When CsTmCdTe3 (Cmcm) is measured, the band gap is 2.01 eV (orthorhombic). When CsTmCdTe$_3$ (space group #63) (start: r²SCAN) is calculated with G0W0 from r²SCAN (remark: 4f levels left out), the smallest direct quasiparticle gap from G0W0 on top of r2SCAN is 2.93 eV and the ΔE$_g$ (direct minus fundamental, G0W0 from r²SCAN) is 0.04 eV.
When BeAl$_2$Te$_4$ (space group #82) (start: r²SCAN) is calculated with G0W0 from r²SCAN, the smallest direct quasiparticle gap from G0W0 on top of r2SCAN is 2.96 eV and the ΔE$_g$ (direct minus fundamental, G0W0 from r²SCAN) is 0.00 eV.
As measured, GaN (P63mc) has a band gap of 3.4 eV (hexagonal). When wurtzite GaN (space group #186) (start: r²SCAN) is calculated with G0W0 from r²SCAN, the smallest direct quasiparticle gap from G0W0 on top of r2SCAN is 3.57 eV and the ΔE$_g$ (direct minus fundamental, G0W0 from r²SCAN) is 0.00 eV.
When columbite-type CaNb$_2$O$_6$ (start: r²SCAN) is calculated with G0W0 from r²SCAN, the smallest direct quasiparticle gap from G0W0 on top of r2SCAN is 5.90 eV and the ΔE$_g$ (direct minus fundamental, G0W0 from r²SCAN) is 0.08 eV.
We ran G0W0 from r²SCAN on CdSO4 (cadmium sulfate) (space group Cmcm, no. 63) (start: r²SCAN) and found that its smallest direct quasiparticle gap from G0W0 on top of r2SCAN is 6.65 eV and its ΔE$_g$ (direct minus fundamental, G0W0 from r²SCAN) is 0.37 eV.
When AcAlO$_3$ (space group #221) (start: r²SCAN) is calculated with G0W0 from r²SCAN, the smallest direct quasiparticle gap from G0W0 on top of r2SCAN is 6.24 eV and the ΔE$_g$ (direct minus fundamental, G0W0 from r²SCAN) is 0.00 eV.
We ran G0W0 from r²SCAN on Lu$_3$TaO$_7$ (space group #20) (start: r²SCAN) and found that its smallest direct quasiparticle gap from G0W0 on top of r2SCAN is 5.88 eV and its ΔE$_g$ (direct minus fundamental, G0W0 from r²SCAN) is 0.18 eV.
Measurements on Bi2Te2Se (R-3m) find a band gap of 0.3 eV (n-type). When tetradymite-type Bi$_2$Te$_2$Se (space group #166) (start: r²SCAN) is calculated with G0W0 from r²SCAN, the smallest direct quasiparticle gap from G0W0 on top of r2SCAN is 0.76 eV and the ΔE$_g$ (direct minus fundamental, G0W0 from r²SCAN) is 0.00 eV.
We ran G0W0 from r²SCAN on Ga$_2$AlAsSe$_3$ (space group #1) (start: r²SCAN) and found that its smallest direct quasiparticle gap from G0W0 on top of r2SCAN is 2.37 eV and its ΔE$_g$ (direct minus fundamental, G0W0 from r²SCAN) is 0.02 eV.
We ran G0W0 from r²SCAN on La$_2$O$_2$(O$_2$) (space group #12) (start: r²SCAN) and found that its smallest direct quasiparticle gap from G0W0 on top of r2SCAN is 6.05 eV and its ΔE$_g$ (direct minus fundamental, G0W0 from r²SCAN) is 0.14 eV.
When Nd$_3$NS$_3$ (space group #62) (start: r²SCAN) is calculated with G0W0 from r²SCAN (remark: 4f levels left out), the smallest direct quasiparticle gap from G0W0 on top of r2SCAN is 2.46 eV and the ΔE$_g$ (direct minus fundamental, G0W0 from r²SCAN) is 0.00 eV.
When X2-Sc2SiO5 (space group C2/c) (start: r²SCAN) is calculated with G0W0 from r²SCAN, the smallest direct quasiparticle gap from G0W0 on top of r2SCAN is 7.52 eV and the ΔE$_g$ (direct minus fundamental, G0W0 from r²SCAN) is 0.02 eV.
We ran G0W0 from r²SCAN on monazite-type NdAsO$_4$ (start: r²SCAN) (remark: 4f levels left out) and found that its smallest direct quasiparticle gap from G0W0 on top of r2SCAN is 7.21 eV and its ΔE$_g$ (direct minus fundamental, G0W0 from r²SCAN) is 0.07 eV.
Experimentally, MgTiO3 (R-3) has a band gap of 3.7 eV (geikielite). We ran G0W0 from r²SCAN on geikielite (MgTiO$_3$) (start: r²SCAN) and found that its smallest direct quasiparticle gap from G0W0 on top of r2SCAN is 5.93 eV and its ΔE$_g$ (direct minus fundamental, G0W0 from r²SCAN) is 0.02 eV.
In the lab, PbS (rocksalt, Fm-3m) shows a smallest direct gap of 0.41 eV (300 K). We ran G0W0 from r²SCAN on PbS (space group Cmcm) (start: r²SCAN) and found that its smallest direct quasiparticle gap from G0W0 on top of r2SCAN is 1.69 eV and its ΔE$_g$ (direct minus fundamental, G0W0 from r²SCAN) is 0.00 eV.
Measurements on CdIn2S4 (Fd-3m) find a smallest direct gap of 2.62 eV (300 K, absorption). When CdIn$_2$S$_4$ (space group #227) (start: r²SCAN) is calculated with G0W0 from r²SCAN, the smallest direct quasiparticle gap from G0W0 on top of r2SCAN is 2.48 eV and the ΔE$_g$ (direct minus fundamental, G0W0 from r²SCAN) is 0.14 eV.
We ran G0W0 from r²SCAN on BaSrCaMoO6 (space group F-43m) (start: r²SCAN) and found that its smallest direct quasiparticle gap from G0W0 on top of r2SCAN is 3.95 eV and its ΔE$_g$ (direct minus fundamental, G0W0 from r²SCAN) is 0.06 eV.
In the lab, Na2In2GeSe6 (Cc) shows a band gap of 2.47 eV (monoclinic). When Na$_2$In$_2$GeSe$_6$ (space group #9) (start: r²SCAN) is calculated with G0W0 from r²SCAN, the smallest direct quasiparticle gap from G0W0 on top of r2SCAN is 3.06 eV and the ΔE$_g$ (direct minus fundamental, G0W0 from r²SCAN) is 0.00 eV.
We ran G0W0 from r²SCAN on YSiSe$_3$ (space group #14) (start: r²SCAN) and found that its smallest direct quasiparticle gap from G0W0 on top of r2SCAN is 3.24 eV and its ΔE$_g$ (direct minus fundamental, G0W0 from r²SCAN) is 0.16 eV.
When wolframite-type ScTaO$_4$ (start: r²SCAN) is calculated with G0W0 from r²SCAN, the smallest direct quasiparticle gap from G0W0 on top of r2SCAN is 6.37 eV and the ΔE$_g$ (direct minus fundamental, G0W0 from r²SCAN) is 0.00 eV.
We ran G0W0 from r²SCAN on CaO$_3$ (space group #41) (start: r²SCAN) and found that its smallest direct quasiparticle gap from G0W0 on top of r2SCAN is 5.99 eV and its ΔE$_g$ (direct minus fundamental, G0W0 from r²SCAN) is 0.00 eV.
When AlSbO$_4$ (space group #65) (start: r²SCAN) is calculated with G0W0 from r²SCAN, the smallest direct quasiparticle gap from G0W0 on top of r2SCAN is 4.70 eV and the ΔE$_g$ (direct minus fundamental, G0W0 from r²SCAN) is 0.00 eV.
When ZnTe (F-43m) is measured, the band gap is 2.2 eV (approximate). When cubic ZnTe (start: r²SCAN) is calculated with G0W0 from r²SCAN, the smallest direct quasiparticle gap from G0W0 on top of r2SCAN is 2.65 eV and the ΔE$_g$ (direct minus fundamental, G0W0 from r²SCAN) is 0.00 eV.
When double perovskite Ca$_3$TeO$_6$ (start: r²SCAN) is calculated with G0W0 from r²SCAN, the smallest direct quasiparticle gap from G0W0 on top of r2SCAN is 6.64 eV and the ΔE$_g$ (direct minus fundamental, G0W0 from r²SCAN) is 0.30 eV.